r2SCAN+rVV10 predicts that C₁₈H₂₄FeN₁₄O₆ (space group R3̄) has a density of states effective mass for electrons of 19 m_e, an effective conduction band density of states (300 K) of 2.1e+21 cm⁻³, an energy difference between the first and second conduction bands of 0.42 eV, a hole density-of-states effective mass of 33 m_e, a NV (300 K) of 4.8e+21 cm⁻³ and an energy offset between the first and second valence bands of 0.00 eV.
r2SCAN+rVV10 gives Ag1 Br6 Li1 Sn2 (space group R3) a density of states effective mass for electrons of 4.7 m_e, an effective conduction band density of states (300 K) of 2.6e+20 cm⁻³, an energy difference between the first and second conduction bands of 0.08 eV, an effective mass of a hole (m*h) of 2.1 m_e, a hole density-of-states effective mass of 2.6 m_e and a NV (300 K) of 1e+20 cm⁻³.